DFT results

Compound & Space group & Case & Functional & Remark & Result \\
\hline
Mg$_3$PdZn & C2/m & (001) surface, film thickness 11.3 Å & HSEsol & - & mean density of states in a window of roughly ±0.2 eV centred on E$_F$ 0.381 states/eV per atom \\
La$_4$Rh$_3$ & I$\bar{4}$3d & La$_{\mathrm{i}}^{0}$, 28 atoms per supercell & r²SCAN+SOC & doubtful: the average over energy may be far from the value at the Fermi level itself, and can even change the other way & mean density of states in a window of roughly ±0.4 eV centred on E$_F$ 0.685 states/eV per atom \\